{"formula": "dissociation step *CCHCHC(O)CHC → *CHCHC + *CCHCO on the (111) facet of Rh", "xc": "rev-vdW-DF2", "remark": "not checked against measurements", "ΔrE for separately adsorbed species [eV]": 0.11}
{"formula": "the reaction Zn(C2H5)2* + MoF6* → Zn(C2H5)2F* + MoF5* on Mo(110)", "xc": "RPBE//rev-vdW-DF2", "remark": "this method puts whole depositions too far uphill; an adsorbed state has a lower form, perhaps behind a barrier; a bond is so stretched that an adsorbate may be little more than its pieces", "ΔrE for separately adsorbed species [eV]": -1.23}
{"formula": "bare Si(001)-2×1 surface", "case": "reaction SiCl2(g) → SiCl2* (addition to dangling bonds; the Si atom bridges the two sites) at neighbouring atoms of two dimers in one row (bare Si and bare Si), cell cross-section 2.36 nm² parallel to the surface", "xc": "RPBE//r²SCAN+rVV10", "remark": "not checked against measurements; a state with two lone dangling bonds may have a lower, spin-polarized form", "energy change on going from the separated reactants to the product [eV]": -1.63}
{"formula": "SiHBr₂(a) → SiHBr(a) + Br(a) on the Si-terminated (101̄2) face of TaSi₂", "xc": "RPBE//rev-vdW-DF2", "remark": "not checked against measurements; the surface itself rearranges", "ΔrE for separately adsorbed species [eV]": -0.60}
{"formula": "the reaction BH2OC(CF3)(CHC(CF3)(O))* → hfac* + BH2* on Ir(111)", "case": "hfac: hexafluoroacetylacetonate", "xc": "rev-vdW-DF2", "remark": "not checked against measurements; a bond is so stretched that an adsorbate may be little more than its pieces", "ΔrE for separately adsorbed species [eV]": 0.08}
{"formula": "amorphous SiO2 with 4.1 OH per nm²", "case": "reaction O-H* + Mo(NtBu)2(NMe2)2 → O-Mo(NtBu)2(NMe2)* + HNMe2 (Mo(NtBu)2(NMe2)2 = bis(tert-butylimido)bis(dimethylamido)molybdenum) at a full inhibitor layer of acetic acid (bound by AcOH + OH* → C2H3O2* + H2O; 3.4 per nm²), less one molecule per cell,, 1.45 nm² cell", "xc": "rev-vdW-DF2//r²SCAN+rVV10", "remark": "not checked against measurements; one patch of a glass that a learned potential made; the separated products may be too high; the slab has a lower form", "reaction energy to the fully separated products, referenced to the separated reactants [eV]": -0.75}
{"formula": "MoSi₂(110) surface step MoCl₃(a) → MoCl₂(a) + Cl(a) (tetragonal phase, Mo/Si-terminated)", "xc": "r²SCAN+rVV10//rev-vdW-DF2", "remark": "this method puts whole depositions too far uphill", "ΔrE for separately adsorbed species [eV]": 0.03}
{"formula": "hydrogenated amorphous carbon (a-C:H) with 36% H (modelled as C96H54)", "case": "reaction C=C + HF → C(F)-CH of one molecule with one C=C bond, at one 1.34 Å bond picked for a low transition state, with the attacked C bonded to 3 C, and the double bond's other C to 1 H and 2 C at angles of 116° and 128° to the bond", "xc": "PBE0-D3(BJ) on r²SCAN+rVV10 geometries", "remark": "the same calculation in r2SCAN+rVV10 missed its lab check on reaction energies; the glass is a bond-switching model", "E(product) − E(empty glass) − E(free molecule) [eV]": -0.70}